Crystal	Symmetry	Method	Single-crystal elastic constant C13 [GPa]	Single-crystal elastic constant C33 [GPa]	Single-crystal elastic constant C44 [GPa]	Poisson's ratio νH in the Hill approximation	Speed of sound (longitudinal, polycrystalline) [km s⁻¹]	S-wave velocity of the polycrystalline material [km s⁻¹]
tetragonal I2Li4Se2Sr	P4/mmm	PBEsol	15.60	33.59	7.39	0.308	3.305	1.740